Computed values

## Rb2WClBr5 (I4mm), neutral Br vacancy (site 1 of 2), cell size N_atoms = 36
r2SCAN+SOC results
remark: doubtful: a missing or small moment may come from starting with too little spin, or none
average DOS within approximately ±0.4 eV of the Fermi level: 0.688 states/eV per atom

## In2Ga5Sb7 (P1), neutral Ga vacancy (site 5 of 5), cell size N_atoms = 28
r2SCAN results
average outward displacement of the defect's nearest neighbors: -0.294 Å
max. displacement of host atoms: 0.362 Å

## ZrTa5C6 (010) surface (Cmmm), t_film = 6.7 Å
PBEsol results
calculated energy gap: 0.00 eV

## SrHfSb2 (R-3m), (11-20) surface, 6.3 Å film
PBEsol results
calculated energy gap: 0.00 eV

## α-TeO2 (P41212)
HSE06 results
calculated largest energy gap near the Fermi level: 4.165 eV
calculated energy separation between the highest filled and lowest empty states: 4.165 eV
experiment: optical gap 3.5 eV

## Al3GaTe2Se2 (Cm)
r2SCAN+D3(BJ) results
direction-averaged hole mass mh (harmonic mean): 0.367 mₑ

## MgZn3SSe3 (11-20) surface (P3m1), t_film = 6.0 Å
HSE06 results
calculated energy gap: 3.48 eV

## CuP4 (P21/c), (010) surface, 9.7 Å film
HSE06 results
work function Φ: 5.21 eV

## Sc4Ru2NiGa (R-3m), Pb substituting for Ga, 1 in 4
rev-vdW-DF2 results
average DOS within approximately ±0.4 eV of the Fermi level: 0.574 states/eV per atom

## MgBi2F12 (P-1), Cl-on-F substitution (site 4 of 6), 1 out of 24
r2SCAN+D3(BJ) results
unit cell dimension a: 5.205 Å
lattice parameter b: 5.513 Å
cell length c: 8.762 Å
average distance from the impurity site to the 2 nearest atoms: 2.473 Å
change in cell volume per atom: 5.246 %

## Nb2MoSiGe (Pmc21)
HSE06 results
E_form: -0.51 eV/atom

## In6AlP2As5 (Cm), neutral In vacancy (site 3 of 6), 42-atom cell, from the pure elements
PBEsol+D3 results
remark: doubtful: it includes the strain energy of another functional's geometry
defect formation enthalpy ΔHf: 3.36 eV

## UAg2Tl2Se4 (010) surface (C2/m), t_film = 4.2 Å
BEEF-vdW results
magnetic moment per atom: 0.22 μB per atom

## MgPd2Au5 (Pbam), neutral Mg antisite on the Pd site, cell size N_atoms = 32
r2SCAN+D3(BJ) results
average DOS within approximately ±0.4 eV of the Fermi level: 0.262 states/eV per atom

## Y3Fe4Ga4 (I-43m)
PET-OMat-S (machine-learned potential) results
remark: without LO-TO splitting
top zone-centre optical mode: 337 1/cm

## Ti2Pt3 (010) surface (Cmcm), t_film = 9.5 Å
r2SCAN results
mean nearest-neighbour distance: 2.605 Å
slab thickness between the outermost nuclei: 7.122 Å
shortest interatomic contact: 2.582 Å

## Na2ScTlCl6 (R3), neutral Sc antisite on the Tl site, cell size N_atoms = 40
PBEsol+SOC results
net spin magnetisation per cell: 1.986 μ_B
maximum atom-resolved spin moment: 0.674 μ_B
maximum on-site orbital magnetic moment (absolute value): 0.030 μ_B

## La6PtSe3S2 (P-1), neutral Pt antisite on the S site, 36-atom supercell, referenced to the pure elements
PET-MAD-S 1.6 (machine-learned potential) results
defect formation enthalpy ΔHf: 2.19 eV

## Zr2AgZn6 (P6/mmm)
vdW-DF3-opt2 results
average DOS within approximately ±0.2 eV of the Fermi level: 0.564 states/eV per atom

## YFeSi (P4/nmm), neutral Fe vacancy, 24-atom cell
r2SCAN results
average outward displacement of the defect's nearest neighbors: -0.011 Å
max. displacement of host atoms: 0.079 Å

## Sc5Si3 (P63/mcm), Ca substituting for Sc (8-fold site), 1 in 30
r2SCAN+SOC results
average DOS within approximately ±0.4 eV of the Fermi level: 0.587 states/eV per atom

## Ti2CO (110) surface (I41/amd), t_film = 4.5 Å
PBEsol results
γ_surf: 2.99 J/m2

## Na4InRh3Se8 (R-3m)
PBEsol results
remark: doubtful
εs: 18.8

## HgZn2Se3 (010) surface (Cc), t_film = 18.5 Å
OFR2 results
CBM depth below vacuum: 4.56 eV